amorphous InGaZnO4, Ga atom (bonded to 4 O; 3.67 Å from the defect) at an O vacancy holding one H (charge -1; as H on metal; the missing O was bonded to 1 In and 3 Ga; nearest metals Ga at 2.0 Å, Ga at 2.2 Å, Ga at 2.5 Å, In at 2.5 Å and In at 2.9 Å) by r2SCAN meta-GGA (remark: such values missed their lab check; a learned potential made the glass; metals trap two of the electrons, and in HSE06 such forms are almost never as stable as charge +1) => ⁷¹Ga quadrupolar coupling constant C_Q 18.3 MHz, asymmetry ηQ of the quadrupole coupling tensor 0.88